{"compound": "α-cristobalite SiO2(101) surface with 4.9 single silanol groups per nm²", "system": "band of the Si-O stretch of OH bonded to Si (mixed with the bend of OH bonded to Si; motion of the slab's own bonds; the higher in wavenumber of 2 such; 2 modes per cell) at the reacting site after the step Hf-O-H* + SiMe3(NMe2) → Hf-O-SiMe3* + HNMe2 (earlier: HfCl4 binds at O-H and loses Cl as HCl, then H2O replaces the grafted group's Cl with OH, releasing HCl (three times)), simulation cell of 1.6 nm²", "method": "r2SCAN+rVV10", "remark": "the product may have lower forms", "average length of the stretching bonds [Å]": 1.617, "Cartesian interatomic force constant along the bond [eV/Å²]": 28.0, "contribution of the assigned motion to the band [%]": 53}
{"compound": "Si(100)-(2×1), with one NH2 and one H on each dimer, and every NH2 on the same side of the row", "system": "band of the antisymmetric Hf-N stretch of N bonded to two C and Hf (mixed with the rock of CH3 bonded to C; rock of CH3 bonded to N; one mode per cell) at the reacting site after the step N-H* + Hf(NEtMe)4 → N-Hf(NEtMe)3* + HNEtMe, 1.2 nm² cell", "method": "rev-vdW-DF2", "remark": "the product may have lower forms", "average length of the stretching bonds [Å]": 2.066}